First-principles data

C on O's site next to a vacancy of O in HfO2 (Pca21) (charge +1, spin 1/2, on the O site with 4 Hf at a mean 2.18 Å and the O site with 4 Hf at a mean 2.18 Å, about C1 symmetry, nucleus: O with 3 Hf at 2.02 to 2.21 Å, 2.51 Å from the atom with the most spin) was studied in r2SCAN on HSE06 geometries (remark: this charge is never the stable one; the electron may be partly the host's own), where its ¹⁷O NQCC equals 1.85 MHz and its Voronoi spin population of the atom equals 0.079 electrons.